We ran r²SCAN+rVV10 on Ac1 Na1 Po2 (R-3m, #166) and found that its volumetric mass density is 7.21 g/cm³, its energy relative to competing phases is -20 meV/atom and its cohesion energy is 3.86 eV/atom.
When DyPdSi (Pnma) is calculated with DFT (r2SCAN), the volumetric mass density is 8.82 g/cm³ and the DOS at EF is 0.474 per eV per atom.
We ran DFT (r2SCAN) on Bi1 Li1 O3 (C2/m, #12) and found that its volumetric mass density is 6.83 g/cm³, its energy relative to competing phases is 28 meV/atom and its cohesion energy is 3.79 eV/atom.
When Al2 Ni3 Si1 (Cmcm, #63) is calculated with DFT (r2SCAN), the volumetric mass density is 6.30 g/cm³, the energy relative to competing phases is 22 meV/atom, the cohesion energy is 4.89 eV/atom and the DOS at EF is 0.30 per eV per atom.
We ran DFT (r2SCAN) on F6 Ge1 K2 (P63mc, #186) and found that its volumetric mass density is 3.38 g/cm³, its energy relative to competing phases is -73 meV/atom and its cohesion energy is 4.20 eV/atom. Experimentally, F6 Ge1 K2 (hexagonal) has a density of 3.32 g/cm³.
We ran DFT (r2SCAN) on Ba1 Rh2 (P63/mmc, #194) and found that its volumetric mass density is 9.37 g/cm³, its energy relative to competing phases is 40 meV/atom, its cohesion energy is 4.42 eV/atom and its DOS at EF is 0.99 per eV per atom.
When Ir2P (Fm-3m) is calculated with DFT (r2SCAN), the volumetric mass density is 16.16 g/cm³, the energy relative to competing phases is -61 meV/atom, the cohesion energy is 6.35 eV/atom and the DOS at EF is 0.25 per eV per atom. In the lab, Ir2P (Fm-3m) shows a density of 16.163 g/cm³ (x-ray).
When Cd1 Cr1 O4 (Cmcm, #63) is calculated with DFT (r2SCAN), the volumetric mass density is 4.41 g/cm³, the energy relative to competing phases is -109 meV/atom and the cohesion energy is 4.36 eV/atom. Experiment gives it a density of 4.5 g/cm³ (orthorhombic, 298 K).